GaHfN (No. 139)
functional: r2SCAN meta-GGA
V/N: 16.9 A^3/atom

Ta3Bi5 (Pmma)
functional: PET-MAD, harmonic, on a structure that the potential relaxed and DFT didn't
frequency of the softest zone-centre optic mode with a machine-learning interatomic potential (negative when imaginary): 2 cm⁻¹
ω_max(Γ) (MLIP, no LO-TO splitting): 163 cm⁻¹
minimum phonon frequency over cell-doubling q-points with a machine-learned interatomic potential (negative values denote imaginary frequencies): 1 cm⁻¹
most negative phonon frequency (MLIP, 0 if no imaginary modes): 0 cm⁻¹
phonon ω_max (MLIP): 163 cm⁻¹
first moment of the normalised phonon DOS from a machine-learned potential: 85 cm⁻¹